{"formula": "zincblende CdTe", "sg": "F-43m", "case": "complex of H at an interstitial site and H at an interstitial site, tetragonal (D2d) defect with net charge 0", "xc": "r²SCAN", "length of the defect's H-H bond from a single-k-point calculation in a supercell of 64 sites [Å]": 0.747, "total spin magnetic moment [Bohr magnetons]": 0}